Computed values

When AgBiO2 (C2/c) is calculated with PBE, the average nearest-neighbor distance at the 6-coordinate Ag site is 2.742 Å.